HSE06 gives NiCu2TeO6 (Ibca) a position of the strongest IR peak (HSE06) of 488 cm⁻¹, an IR intensity of the strongest mode (HSE06) of 633 km/mol per formula unit, a ΣI_IR/V (all modes, HSE06) of 53.78 km/mol per Å³, a relative contribution of the most intense peak to the total infrared intensity at the HSE06 level of 11 % and a frequency of the highest optical mode at Γ calculated with the HSE06 hybrid functional, neglecting LO–TO splitting of 772 cm⁻¹.
r2SCAN gives Ni7Ti (P4/mmm) a calculated density of 8.68 g/cm³, a decomposition energy ΔEd (compound minus competing phases) of 51 meV/atom, an E_coh of 4.84 eV atom⁻¹ and a density of states at the Fermi level of 1.20 per eV per atom.